DFT results

formula	method	remark	binding energy (at its deepest site, against the free atom, positive if bound) [eV]	energy relative to an adatom on the pristine sheet (at its deepest site) [eV]
one Ru atom on free-standing monolayer 1T-PtS2 with two S vacancies, one in each face and as close as they can be	HSE06+rVV10 on r2SCAN+rVV10 geometries	the same calculation in r2SCAN+rVV10 missed its lab check; the empty opening is metastable; a lower state that displaces an atom of the sheet isn't counted	4.75	-2.09